First-principles data

Task: estimate the r2SCAN+rVV10 result for bare Mo(211) following bromine adsorption, 12.4 × 10¹⁴ cm⁻² Br added (surface unit cell of 0.97 nm²) (remark: a rebuilt layer, which a real surface needn't reach; from a provisional projection; r2SCAN+rVV10's magnetism here may be an artefact).
Answer: mean ICOHP of the intact back bonds to Mo before the modification (surface Mo bonded to 1 Br of the added atoms) -2.19 eV and mean ICOHP of the intact back bonds to Mo after the modification (surface Mo bonded to 1 Br of the added atoms) -2.15 eV